Simulation summary

At the DFT (PBEsol) level, a (111) superlattice of perovskite SrTiO3 and BaTiO3 (1 and 1 cation planes in turn, stress-free) (remark: not checked against measurements) shows an energy with respect to 0.5 SrTiO3 + 0.5 BaTiO3 in their perovskite phases of 37.6 meV per formula unit.